First-principles data

AsCd₂Cl₂ (P2₁/c, #14), Vac_Cd center, site 4e at 0.44 0.59 0.24, in the growth that favours it most; r²SCAN+rVV10 with HSE06 band edges (remark: further charges may be stable); E_f(q = -2, E_F = E_VBM) 2.73 eV